Calculated properties

ZrSe2 (zirconium selenide) (space group P6_3mc), two-dimensional (2D) nanosheet, 2 layers by rev-vdW-DF2 => reciprocal of the direction-averaged inverse hole effective mass 0.176 mₑ
Cs2AgAuF6 (cesium silver gold fluoride) (space group I4/mmm) by r²SCAN+D3(BJ) => reciprocal of the direction-averaged inverse hole effective mass 1.411 mₑ